Calculated properties

| crystal | symmetry | functional | calculated electronic band gap [eV] |
|---|---|---|---|
| ZrMoSi | #62 | HSE06 | 0.00 |